Calculated properties

structurally distorted (100)-oriented cubic TaN with a bare surface, surface Ta atom (bonded to 5 N, and to O of the adsorbate; 0.6 Å below the adsorbate-free surface's top heavy atom) beside intact adsorbed SiMe3(OMe), θ = 0.65 nm⁻² by r2SCAN ΔSCF on r2SCAN+rVV10 geometries (remark: its lab check passed, but had no case like this; the thin slab distorts; the surface is metastable, as it has a lower form; the slab is probably too thin, so it may be 0.4 eV off; at best metastable, as a reacted form is lower) -> ΔBE(Ta 4f7/2) vs. the substrate peak 0.03 eV, Ta 4f7/2 CLS in the initial-state approximation, relative to the substrate peak -0.05 eV, Ta 4f7/2 XPS shift due to final-state effects, measured from the substrate's own peak 0.08 eV